DFT results

When a $\mathrm{As_{O}}$ center in monoclinic HfO$_{2}$ (on the O site with 4 Hf neighbours at a mean 2.20 Å, net spin 0 μB at charge +5 and 1 μB at charge +4, in a metastable form at charge +5) is calculated with HISS (remark: it has rearranged away from the named sites; one charge is never the lowest (negative U); an unsure charge correction), the mass-weighted displacement ΔQ between charge states +5 and +4 is 7.64 amu^½ Å and the maximum atomic displacement between charge states +5 and +4 is 0.59 Å.